Computed values

Q: What does r²SCAN give for interstitial Sb in amorphous Al2O3 (q = -1, average of the lowest-energy sites of the cells) (remark: this method missed its lab check; a learned potential made the glass)?
A: The nearest-neighbor distance of Sb is 2.20 Å.

Task: estimate the r²SCAN result for one Sb interstitial in carbon-doped oxide (SiCOH) with one in four bridges being CH2 (q = 0, average of the lowest-energy sites of the cells) (remark: this method missed its lab check; the glass is a bond-switching model).
Answer: nearest-neighbor distance of Sb 1.72 Å